Calculated properties

With r2SCAN, we obtain for the Y-Ir compound Y$_5$Ir$_3$ in Cc a N(E) within ~0.4 eV of E$_F$ of 0.665 states/eV per atom. Calculations on the (100) facet of tetragonal strontium palladium copper germanide (SrPdCuGe2) in I-4m2, no. 119 (film 4.3 angstroms in thickness) with HSE06 yield a calculated E$_g$ of 0.00 eV.